{"compound": "PbZrBr6", "space_group": "#149", "system": "nanosheet, 1 monolayer", "method": "HSE06@PBE", "calculated Eg [eV]": 4.03}
{"compound": "B4As3Sb", "space_group": "#8", "system": "substitutional silicon impurity at the arsenic site (site 1 of 3), Si doping level: 16.7%", "method": "r²SCAN", "cell parameter a [Å]": 11.52, "b-axis length [Å]": 3.448, "lattice parameter c [Å]": 5.988, "mean distance between the dopant and its 4 nearest neighbours [Å]": 2.041, "ΔV/V (per-atom volumes) [%]": -0.974}
{"compound": "WMoSSe3", "space_group": "Cm", "system": "neutral Se interstitial, 24-atom cell", "method": "PBE+D3(BJ)", "maximum atomic displacement in the host lattice [Å]": 1.020}
{"compound": "Na2CdCl4", "space_group": "Pbam", "system": "(010) surface, 11.8 Å film", "method": "HSE06@PBE", "electron affinity (EA) [eV]": 2.78}